Simulation summary

[rev-vdW-DF2] H–Si(100)(2×1) with one Si–H bond per dimer atom, band of the C-C stretch of CH bonded to two C and Ru (mixed with the bend of CH bonded to two C and Ru; the 2nd highest in wavenumber of 3 such; one mode per cell) at the reacting site after the step Si-H* + Ru(EtCp)(dmpd) → Si-Ru(EtCp)* + Hdmpd (dmpd = 2,4-dimethylpentadienyl), 1.2 nm² surface cell (remark: the product may have lower forms): mean bond distance of the stretching bonds = 1.427 angstrom
[r2SCAN+rVV10] α-cristobalite SiO2(101) with 4.9 single silanols per nm², band of the Si-O stretch of O bonded to La and Si (the lower in wavenumber of 2 such; one mode per cell) at the reacting site after the step La-O-H* + Hf(NMe2)4 → La-O-Hf(NMe2)3* + HNMe2 (earlier: LaCp3 binds at O-H and loses Cp as CpH, then H2O replaces the grafted group's Cp with OH, releasing CpH (twice)), 1.6 nm² cell (remark: other bonds also changed, which the equation doesn't show; the product may have lower forms): mean bond distance of the stretching bonds = 1.590 angstrom, interatomic force constant along the bond axis, from the Cartesian Hessian = 30.9 eV/Å²
[r2SCAN+rVV10] adsorbate-free Mo(110), band of the C-H stretch of CH3 bonded to In and Mo (the higher in wavenumber of 2 such; one mode per cell) at the reacting site after the step InMe3 → InMe2* + Me*, 1.1 nm² surface cell (remark: the product may have lower forms): mean bond distance of the stretching bonds = 1.093 angstrom, interatomic force constant along the bond axis, from the Cartesian Hessian = 30.4 eV/Å²
[r2SCAN+rVV10] amorphous InGaZnO4 with a surface OH density of 6.9 nm⁻², band of the O-H stretch of hydrogen-bonded OH bonded to Ga (one mode per cell) at the reacting site after the step O-SnMe3* + H2O → O-SnMe2(OH)* + CH4 (earlier: SnMe4 binds at O-H and loses Me as CH4), 1.2 nm² surface cell (remark: one small patch, and a learned potential made the glass; the product may have lower forms): mean bond distance of the stretching bonds = 0.977 angstrom, interatomic force constant along the bond axis, from the Cartesian Hessian = 42.6 eV/Å², H-bond length d(H···O) = 1.83 angstrom
[r2SCAN+rVV10] ruthenium(0001) carrying a quarter monolayer of oxygen in hcp hollows, (2×2), band of the Ru-O stretch of O bonded to four Ru (one mode per cell) at the reacting site after the step RuCp2 → Ru(C5H5)* + C5H5*, 1.0 nm² surface cell (remark: the product may have lower forms): mean bond distance of the stretching bonds = 2.045 angstrom, interatomic force constant along the bond axis, from the Cartesian Hessian = 7.7 eV/Å²
[r2SCAN+rVV10] β-Si3N4(0001) functionalized with NH2 at 6.0/nm² and NH at 6.0/nm², band of the N-H stretch of hydrogen-bonded NH2 bonded to Hf and Si (the higher in wavenumber of 2 such; one mode per cell) at the reacting site before the step N-H* + N-Hf(NH2)3* → (N)2Hf(NH2)2* + NH3 (earlier: HfCl4 binds at N-H and loses Cl as HCl, then NH3 replaces the grafted group's Cl with NH2, releasing HCl (three times)), 1.5 nm² surface cell: mean bond distance of the stretching bonds = 1.021 angstrom, interatomic force constant along the bond axis, from the Cartesian Hessian = 37.7 eV/Å², H-bond length d(H···N) = 2.06 angstrom
[r2SCAN+rVV10] amorphous HfO2 with 6.7 OH per nm², band of the O-H stretch of weakly hydrogen-bonded OH bonded to two Hf (the higher in wavenumber of 2 such; one mode per cell) at the reacting site before the step O-HfCl3* + H2O → O-HfCl2(OH)* + HCl (earlier: HfCl4 binds at O-H and loses Cl as HCl), 1.2 nm² cell (remark: one small patch, and a learned potential made the glass): mean bond distance of the stretching bonds = 0.965 angstrom, interatomic force constant along the bond axis, from the Cartesian Hessian = 47.4 eV/Å², H-bond length d(H···O) = 2.46 angstrom
[PBEsol] (1-102)-oriented α-Al2O3 with a hydroxylated surface (4.1 terminal and 4.1 bridging OH sites/nm²), band of the Al-O stretch of O bonded to three Al and Hf (mixed with the Al-O stretch of OH bonded to Al; one mode per cell) at the reacting site after the step O-H* + HfCl4 → O-HfCl3* + HCl, 1.2 nm² surface cell (remark: the product may have lower forms): mean bond distance of the stretching bonds = 1.881 angstrom
[r2SCAN+rVV10] Ge(100)-(2×1) with 0.5 ML SH and 0.5 ML H (one of each on every dimer, SH all on one side of the row), band of the Hf-Cl stretch of Cl bonded to Hf (the higher in wavenumber of 2 such; one mode per cell) at the reacting site after the step S-H* + HfCl4 → S-HfCl3* + HCl, 1.3 nm² surface cell (remark: the product may have lower forms): mean bond distance of the stretching bonds = 2.295 angstrom, interatomic force constant along the bond axis, from the Cartesian Hessian = 16.7 eV/Å²
[rev-vdW-DF2] Si0.5Ge0.5(100)-(2×1) with the single dangling bond of every dimer atom passivated by H, band of the symmetric N-C stretch of CH3 bonded to N (3 modes per cell) at the reacting site after the step Si-H* + Hf(NMe2)4 → Si-Hf(NMe2)3* + HNMe2, 1.2 nm² surface cell (remark: one random arrangement of the alloy; the product may have lower forms): mean bond distance of the stretching bonds = 1.454 angstrom